DFT results

Crystal, Symmetry, Case, Method, Enthalpy of formation [eV atom⁻¹], experimental value
TlSbTe2, R-3m, -, r2SCAN+rVV10, -0.25, -
AgTa3Si, Cm, -, r²SCAN, -0.28, -
NbHgSe3, P1, -, r2SCAN+rVV10, -0.67, -
GaCu2S3, Cc, -, r²SCAN, -0.58, -
FeMgLi2O4, Pmn21, -, r2SCAN+U, -2.03, -
AgCuNi2Fe2O10B2, Pbam, -, r2SCAN+U, -1.57, -
W5SrSi3, P4/nmm, -, r²SCAN, -0.07, -
HfBiLaO5, P-4, spin-restricted, r2SCAN+rVV10, -3.07, -
rocksalt CsH, -, -, r2SCAN+rVV10, -0.29, formation enthalpy = -50 kJ/mol (cubic)
CaFe4N4, I4/m, -, r²SCAN, -0.38, -
CuPd5V2, P4/mmm, -, r²SCAN, -0.25, -
GaFe3As2, R-3m, -, r²SCAN, 0.04, -